| Formula | Space group | Case | Theory | Result |
|---|---|---|---|---|
| hexagonal Mo3S8W | P-6m2 | Bi-on-S substitution (Bi_S) (site 1 of 4), sublattice concentration 1/24 | PBE0 | calculated widest gap near the Fermi level 0.259 eV; calculated gap between filled and empty levels 0.000 eV; largest spin moment on one atom 0.131 μB |
| tetragonal Hf2O8TiZr | I-4 | - | AM05 | calculated widest gap near the Fermi level 3.488 eV; calculated gap between filled and empty levels 3.488 eV |
| orthorhombic Na2Se5Si2 | Cmcm | neutral Si monovacancy (V_Si) (site 1 of 2), 36-site supercell | HSE06 | calculated widest gap near the Fermi level 2.097 eV; calculated gap between filled and empty levels 2.097 eV |
| RbCdScN₂ | Pmm2 | K replacing Rb, sublattice concentration 1/6 | r2SCAN | calculated widest gap near the Fermi level 0.655 eV; calculated gap between filled and empty levels 0.655 eV |